Within PBE-D3(BJ), SiO₂ (AFI) at T = 370 K and p = 5 bar is found to have a framework energy above the quartz analogue of 9.4 kJ/mol per T.

CAN-type AlPO4 at 330 K and 1.7 bar was studied in PBE-D3(BJ), where its framework energy above the quartz analogue equals 10.4 kJ/mol per T.